First-principles data

1. zinc-blende CdS (F-43m), Sn on Cd's site: r²SCAN number of unpaired spins in charge state +2 0.0, number of unpaired spins in charge state +1 1, number of unpaired spins in charge state 0 0.0
2. monoclinic zirconium(IV) oxide (P2_1/c, No. 14), boron incorporated on the oxygen sublattice (B_O), Wyckoff position 4e, coordinated by 3 Zr and 1 O at an average distance of 2.21 Å: r²SCAN number of unpaired spins in charge state +5 0.0, number of unpaired spins in charge state +3 0.0, number of unpaired spins in charge state +1 0.0, number of unpaired spins in charge state 0 1, number of unpaired spins in charge state -1 0.0, number of unpaired spins in charge state -3 0.0